We ran PET-OMat-S (machine-learned potential) on the Yb_{Cu} (q = 0) defect in YbCu4Al8 (Immm, No. 71) (relative to the pure elements, supercell of 26 atoms) and found that its E_form is 2.4 eV.

We ran HSE06 hybrid DFT on the V_{Y} (q = 0) defect in YIn3Te4 (R-3m, No. 166) (32-atom simulation cell) and found that its DOS within ~0.4 eV of E_F is 0.222 states/eV per atom.

When Sr2CdPAs (Cmc21) is calculated with DFT (PBEsol), the hole conductivity effective mass (directional harmonic mean) is 0.285 m₀, the polycrystalline shear modulus in the Voigt-Reuss-Hill approximation is 28.96 GPa, the Hill-averaged Young's modulus is 72.02 GPa, the Hill-averaged Poisson ratio is 0.243 and the isotropic aggregate V_P is 4.203 km s⁻¹.

When Zr3CoGe2 (Pnma, No. 62) is calculated with DFT-LDA, the calculated energy gap is 0.0 eV.

When Hg4S2SeTe (Amm2, No. 38) is calculated with DFT (PBEsol), the cell volume per atom is 29 Å³/atom.

When the Ge_{Bi} defect in Ca4Bi2O (I4/mmm, No. 139) (1 out of 10) is calculated with PET-OMat-S (machine-learned potential), the substitution energy is 1.0 eV.

We ran HSE06 hybrid DFT on the Ag_{Cu} (q = 0) defect in TiAgCu4 (F-43m, No. 216) (24-atom simulation cell) and found that its DOS within ~0.4 eV of E_F is 0.424 states/eV per atom.

We ran DFT (PBEsol) on the (11-20) facet of PtPd2Au (C2/m, No. 12) (6.9-Å-thick slab) and found that its DOS within ~0.2 eV of E_F is 1.536 states/eV per atom.

When the (11-20) facet of KNaCu2Te2 (P-3m1, No. 164) (6.6-Å-thick slab) is calculated with SCAN+rVV10 (remark: doubtful: it includes the strain energy of another functional's geometry), the surface energy per unit area is 0.5 J/m2.

When the V_{Ga} (q = 0) defect (site 1 of 2) in SrGa4O7 (Pmn2_1, No. 31) (48-atom simulation cell) is calculated with PBEsol0, the calculated occupied-unoccupied gap is 3.381 eV, the net spin magnetic moment per cell is 1 μB and the largest atomic spin magnetic moment is 0.780 μB.

When the (001) facet of α-magnesium sesquicarbide (7.4-Å-thick slab) is calculated with DFT (PBEsol), the surface energy per unit area is 1.1 J/m2.

We ran HSE06 hybrid DFT on the (100) facet of SnZn2Sb2 (I4cm, No. 108) (12.5-Å-thick slab) and found that its calculated energy gap is 0.0 eV.

When the Sb_{Ge} defect (site 8 of 11) in ordered Ge0.6875Si0.3125 (Cm, No. 8) (1 out of 33) is calculated with HSE06 hybrid DFT (remark: doubtful: it includes the strain energy of another functional's geometry), the substitution energy is 1.3 eV.

We ran r2SCAN meta-GGA on Li substituting for Au in Sr2Au (I4/mcm) (1 in 8) and found that its DOS within ~0.4 eV of E_F is 0.764 states/eV per atom.

When the Br_{Se} defect (site 2 of 3) in Rb2Sb2SSe3 (P1, No. 1) (1 out of 12) is calculated with DFT-LDA (remark: doubtful: it includes the strain energy of another functional's geometry), the substitution energy is -0.7 eV.

We ran DFT (PBEsol) on the (100) surface of FePd2Cu (I4/mmm) (9.7 Å film) and found that its electron work function is 4.8 eV.